When a substitutional Te impurity at the Se site (Te_Se) in V2Se (space group P4/nmm) (site fraction 1/8) is calculated with r2SCAN+rVV10, the energy of substitution is 1.1 eV.

When a substitutional Mg impurity at the In site (Mg_In) in ordered In0.25Ga0.5Al0.25As (space group P-42m) (site fraction 1/4) is calculated with LDA (remark: doubtful: it includes the strain energy of another functional's geometry), the energy of substitution is 0.1 eV.

When a substitutional Sb impurity at the Al site (Sb_Al) in α-silver aluminum oxide (site fraction 1/16) is calculated with PBEsol, the energy of substitution is 6.9 eV.

When a substitutional Ag impurity at the Hg site (Ag_Hg) (next to 2 Se and 2 Te) in ordered Cd0.6Hg0.4Se0.8Te0.2 (space group P1) (site fraction 1/6) is calculated with PBEsol, the energy of substitution is 0.7 eV.

We ran r2SCAN on Sb substituting for S in Li2CuAsS4 (space group I-42m) (1 in 20) and found that its energy of substitution is 2.2 eV.

When a substitutional Cd impurity at the Ga site (Cd_Ga) (site 1 of 5) in Ga5AlN5As (space group P3m1) (site fraction 1/20) is calculated with MACE-MPA-0+D3(BJ) (machine-learned potential), the energy of substitution is 2.3 eV.

We ran HSE06 on a substitutional Al impurity at the Fe site (Al_Fe) in Fe2NiB2 (space group P4/mbm) (site fraction 1/16) (remark: doubtful: it includes the strain energy of another functional's geometry) and found that its energy of substitution is -0.1 eV.

When a substitutional Sn impurity at the Ga site (Sn_Ga) in Ti4GaGeN2 (space group P-6m2) (site fraction 1/4) is calculated with LDA (remark: doubtful: it includes the strain energy of another functional's geometry), the energy of substitution is 0.4 eV.

When a substitutional K impurity at the Ra site (K_Ra) in RaAl2Te4 (space group I422) (site fraction 1/4) is calculated with r2SCAN, the energy of substitution is 2.8 eV.

When Ti substituting for Mn in MnTe2 (space group P-3m1) (1 in 9) is calculated with r2SCAN+rVV10 (remark: doubtful: it includes the strain energy of another functional's geometry), the energy of substitution is -0.9 eV.

We ran r2SCAN+SOC on a substitutional Cd impurity at the Au site (Cd_Au) in Y4AuCu2Zn (space group R-3m) (site fraction 1/4) (remark: doubtful: it includes the strain energy of another functional's geometry) and found that its energy of substitution is 1.4 eV.

When a substitutional O impurity at the C site (O_C) in TiTa2C2 (space group C2/c) (site fraction 1/12) is calculated with r2SCAN+D3(BJ)-ATM, the energy of substitution is -2.4 eV.

When a substitutional Cl impurity at the Se site (Cl_Se) (site 2 of 4) in TaWSe2Te2 (space group P3m1) (site fraction 1/12) is calculated with HSE06 (remark: doubtful: it includes the strain energy of another functional's geometry), the energy of substitution is -0.6 eV.

We ran HSE06 on a substitutional La impurity at the Hf site (La_Hf) in scheelite-type hafnium germanate (site fraction 1/4) (remark: doubtful: it includes the strain energy of another functional's geometry) and found that its energy of substitution is 4.3 eV.

We ran r2SCAN on Si substituting for Ga (site 2 of 4) in InGa4AlP6 (space group Pmm2) (1 in 8) and found that its energy of substitution is 1.6 eV.

When a substitutional As impurity at the Al site (As_Al) (site 3 of 3) in h-TiAl2 (site fraction 1/24) is calculated with PBEsol, the energy of substitution is 0.0 eV.